CsUTe6 (space group Pnma) / r²SCAN+rVV10 / magnetisation 0.079 T
rhombohedral Mg₂MnTi₃S₈ (space group R-3m, no. 166) / r2SCAN / magnetisation 0.29 T / spin polarisation at Fermi level 100 %
Y6CrSb2 (space group P-62m) / r²SCAN+rVV10 / magnetisation 0.035 T / spin polarisation at Fermi level 61 %
trigonal Cs₂NaMnI₆ (space group P-3m1, no. 164) / r²SCAN+U+rVV10 / magnetisation 0.12 T / spin polarisation at Fermi level 99 %
EuZnCl4 (space group I41/a) / r²SCAN+rVV10 / magnetisation 0.56 T
Ba8CuAu3 (space group R-3m) / r²SCAN+rVV10 / magnetisation 0.015 T / spin polarisation at Fermi level 5 %
orthorhombic FeNi₂Pt₆ (space group Fmmm, no. 69) / r2SCAN / magnetisation 0.67 T / spin polarisation at Fermi level -35 %
tetragonal Ca₂Ni₄ZnGa₃ (space group P-4m2, no. 115) / r2SCAN / magnetisation 0.040 T / spin polarisation at Fermi level 2 %
monoclinic Fe(AsF₃)₂(AsF₆)₂ (space group P2₁/c, no. 14) / r²SCAN+U+rVV10 / magnetisation 0.15 T
Ba12CaAu6 (space group Im-3) / r2SCAN / magnetisation 0.009 T / spin polarisation at Fermi level -13 %
tetragonal Ba₂MgZn₄Al₃ (space group P-4m2, no. 115) / r2SCAN / magnetisation 0.024 T / spin polarisation at Fermi level 5 %
orthorhombic Sc₁₂Co₅Sb (space group Immm, no. 71) / r2SCAN / magnetisation 0.007 T / spin polarisation at Fermi level -1 %